GGA-PBEsol predicts that orthorhombic Hf₂TiCN₂ [No. 44] has a volume of 11.1 Å3/atom. GGA-PBE gives tetragonal ordered HgS₀.₇₅Te₀.₂₅ [No. 121] ((001) plane strained biaxially by +1.2%) a strain energy E_s of 0.963 meV/atom and a mean in-plane stress (negative in compression) of 0.415 GPa. r2SCAN meta-GGA predicts that orthorhombic AuCuSn₂ [No. 58] (ε_[010] = -2%, uniaxial) has a lattice constant a of 5.289 Å, a b-axis lattice constant of 7.143 Å, a c-axis lattice parameter of 4.395 Å, a density of 9.961 g cm⁻³, a mean NN distance of 2.692 Å and a shortest Cu nearest-neighbour distance of 2.644 Å. r2SCAN+rVV10 gives PbGeSe3 [P3m1] (remark: doubtful: it relaxed to a cell whose proportions differ from the given one's by over 8%) a volume of 25.1 Å3/atom. DFT-LDA gives WTeMo2O12 [Imm2] a volume of 13.4 Å3/atom. GGA-PBEsol predicts that Sc2GaAlS6 [R3] has a min. optical phonon freq. at Γ (imag. as negative) of 82.34 1/cm, a mean electronic dielectric constant ε_∞ of 9.148 and a mean long-wavelength refractive index of 3.025. r2SCAN+D4 predicts that orthorhombic HgSb [No. 61] has a volume of 29.6 Å3/atom. PET-OMAD-S (machine-learned potential) gives tetragonal SbSe₃ [No. 123] (at the lattice parameters of AgSe₃) a C44 of 3.47 GPa and a Hill-averaged Poisson ratio of 0.416.